Simulation summary

AgCuPt (P3m1) / LAK / density of states within about 0.2 eV of the Fermi level: 0.326 states/eV per atom / mean Fermi velocity: 9.334 10⁵ m/s
CdSnPSb (R3m) / PW91 / density of states within about 0.2 eV of the Fermi level: 0.392 states/eV per atom